1. Ti6N2O [P-31m], (10-10) surface, 4.5 Å film: r²SCAN+D3(BJ)-ATM surface energy per unit area 3.04 J/m2
2. ZrCuGa(11-20) [P-6m2], 8.3 Å slab: DFT-LDA (remark: doubtful: it includes the strain energy of another functional's geometry) surface energy per unit area 2.35 J/m2
3. Ti4Ni2P3(010) [Amm2], 16.1 Å slab: r²SCAN+rVV10 surface energy per unit area 2.50 J/m2
4. MnFe2PdNi2(110) [P4/mmm], 5.5 Å slab: BEEF-vdW (remark: doubtful: it includes the strain energy of another functional's geometry) surface energy per unit area 1.81 J/m2
5. CoNi3Cu4(11-20) [R3m], 3.7 Å slab: GGA-PBEsol surface energy per unit area 2.35 J/m2
6. TlSe-type In0.5Ga0.5Se(100) [I4/mcm], 4.1 Å slab: TM (remark: doubtful: it includes the strain energy of another functional's geometry) surface energy per unit area 0.38 J/m2
7. AuAl(100) [P4/nmm], 10.6 Å slab: HSE (remark: doubtful: it includes the strain energy of another functional's geometry) surface energy per unit area 1.07 J/m2
8. Ti2GaC(11-20) [R-3m], 6.1 Å slab: HSE (remark: doubtful: it includes the strain energy of another functional's geometry) surface energy per unit area 2.66 J/m2
9. Zr3Te(110) [P4/mmm], 7.8 Å slab: r²SCAN+D3(BJ)-ATM surface energy per unit area 1.53 J/m2
10. ordered Cd0.6Zn0.4S0.6Se0.4(100) [Imm2], 8.1 Å slab: HSE surface energy per unit area 0.35 J/m2
11. VCr [Fd-3m], (111) surface, 6.6 Å film: HSE (remark: doubtful: it includes the strain energy of another functional's geometry) surface energy per unit area 3.46 J/m2
12. hexagonal LaBr3(0001) [P6_3/m], 11.1 Å slab: r²SCAN+D4 surface energy per unit area 0.40 J/m2